Simulation summary

| Crystal | Space group | Case | Functional | Remark | Result | experiment |
|---|---|---|---|---|---|---|
| Cu4AuU | F-43m, cubic | +1.6% uniaxial strain along [001] | PBEsol | not the ground state; doubtful: a reported test of magnetic order or of stability may not show what is said of it | largest spin moment on one atom 1.363 μB | - |
| MnNb2Te4 | C2/m, monoclinic | spins up-up-down | HSE06 | - | largest spin moment on one atom 4.261 μB; energy relative to the parallel start -3.177 meV per Mn atom | - |
| NiMg4O5 | C2/m, monoclinic | spins parallel | PBEsol+U | - | largest spin moment on one atom 1.656 μB | - |
| Co2MnB4 | Immm, orthorhombic | spins up-up-down-down | HISS | - | largest spin moment on one atom 2.920 μB | - |
| Pt3MnO6 | Cmmm, orthorhombic | - | r²SCAN+rVV10 | not the ground state | largest spin moment on one atom 4.385 μB | - |
| V2ZrSeS5 | Cm, monoclinic | - | HSE06 | - | largest spin moment on one atom 1.292 μB | - |
| Rh13Cr3 | Amm2, orthorhombic | at 16 GPa | r²SCAN | doubtful | largest spin moment on one atom 2.489 μB | - |
| NiAgI4 | C2, monoclinic | - | SOGGA11 | - | largest spin moment on one atom 1.222 μB | - |
| H4NiO2F2 | C2/m, monoclinic | - | PBE0-1/3 | - | largest spin moment on one atom 1.806 μB | - |
| V2MoSe2Te4 | P3m1 | on the lattice of Nb2MoSe2Te4 | HSE06 | - | largest spin moment on one atom 1.431 μB | - |
| NbFePb2O6 | Fm-3m, cubic | +0.8% uniaxial strain along [110] | HSE06 | not the ground state | largest spin moment on one atom 4.244 μB; energy relative to the unstrained cell 0.470 meV/atom; uniaxial stress, positive in tension 1.765 GPa | unstrained PbFe0.5Nb0.5O3 (alloy, rhombohedral perovskite, R3): ordered moment = 0.8 μB (polycrystal, for Fe, 77 K, neutron diffraction) |
| HfTi2Cr2N5 | R3m | R3m order with 20% unlike pairs | HSE06 | - | largest spin moment on one atom 2.504 μB | - |
| HfMnCu2S4 | I-42m, tetragonal | +2% biaxial strain in the (010) plane, other dimensions held | PBEsol | - | largest spin moment on one atom 4.029 μB; energy relative to the unstrained cell 8.157 meV/atom; mean in-plane stress, positive in tension 3.251 GPa | - |
| FePd2Cu | I4/mmm | spins up-down-up-down | HSE06 | - | largest spin moment on one atom 3.562 μB; energy relative to the parallel start 99.31 meV per Fe atom | - |
| Rb2NaHoF6 | I4/m | - | r²SCAN+SOC | - | largest spin moment on one atom 3.818 μB; largest orbital moment on one atom, in size 0.954 μB | - |
| CrCsP2S7 | C2, monoclinic | - | LDA+U | - | largest spin moment on one atom 3.132 μB | - |